NdCo2P2 in I4/mmm was studied in SevenNet-0 (machine-learned potential), where its ΔHf equals -1.00 eV per atom. A (110)-oriented surface of tetrataenite (NiFe) (slab thickness = 7.0 Å) was studied in DFT-PBEsol, where its density of states within about 0.2 eV of the Fermi energy equals 1.093 states/eV per atom, its spin polarisation near the Fermi level equals -66.05 % and its highest spin moment of any atom equals 2.900 Bohr magnetons. Bismuth incorporated on the magnesium sublattice (next to 2 S and 2 Te) in Mg3Zn3S2Te4 in P1 (site fraction 1/9) was studied in AM05, where its net μ_spin per cell equals 0.949 Bohr magnetons and its highest spin moment of any atom equals 0.280 Bohr magnetons. Ba2ZnSeO6 in Fm-3m was studied in LAK, where its theoretical VBM–CBM gap equals 0.37 eV. Within r2SCAN+rVV10, an isolated sheet of MoTe2 (molybdenum ditelluride) in P6_3mc (3L) is found to have a mean NN distance of 2.720 Å, a thickness t measured between outermost atomic centres of 17.96 Å and an average spacing between adjacent layers of 7.188 Å. Within DD-r2SCANH, hafnium incorporated on the lutetium sublattice (site 2 of 2) in X1-LSO (site fraction 1/8) (remark: doubtful: differences from other cells or methods may come from unequal k-meshes, smearings or other settings) is found to have a highest spin moment of any atom of 0.281 Bohr magnetons. The (010) surface of Au3GeSb in P-1 (6.2 Å film) was studied in DFT-r2SCAN (remark: doubtful), where its surface energy per unit area equals 0.42 J/m^2. Neutral antimony on the cadmium site in CsKCd2Sb2 in P-3m1 (24-atom supercell) was studied in DFT-HSE06 (remark: doubtful), where its net μ_spin per cell equals 0.498 Bohr magnetons and its highest spin moment of any atom equals 0.137 Bohr magnetons. Within TM, the (11-20) surface of ZrTi2Pt3Si3 in P3m1 (8.4 Å film) is found to have a theoretical direct gap Eg,dir of 0.155 eV. Rh2Al2Si in P-3m1 was studied in DFT-HSE06, where its atomic volume equals 14.6 Å^3/atom. Within DFT-HSE06, a (110)-oriented surface of TiAuZn2 in F-43m (slab thickness = 8.8 Å) is found to have an electron work function of 4.52 eV. Within DFT-HSE06, the (11-20) surface of RhPtCu2 in R3m (8.0 Å film) is found to have a theoretical VBM–CBM gap of 0.00 eV.